Computed values

Q: What does PBEsol ΔSCF on r2SCAN+rVV10 geometries give for a surface Co atom (bonded to 9 Co, and to C of the adsorbate; 0.2 Å above the adsorbate-free surface's top heavy atom) beside intact adsorbed MgCp2 on clean Co(0001) surface (adsorbed at a surface density of 1.19 × 10¹⁴ per cm²) (remark: its lab check passed, but had no case like this; partly dissociated, with a bond stretched by over 18%; at best metastable, as a reacted form is lower; about the mean of a spin-split line)?
A: The Co 2p3/2 core-level shift with respect to the substrate line is -0.21 eV.